{"compound": "Sc3Zr2TiN6", "space_group": "C2/m", "method": "DFT-r2SCAN", "average volume per atom [Å^3/atom]": 11.3}
{"compound": "CuZn3Ga", "space_group": "Cmcm", "method": "DFT-r2SCAN", "spectral width of the hyperbolic regime [eV]": 0.00, "average interband ε₂ between 800 and 2500 nm": 42}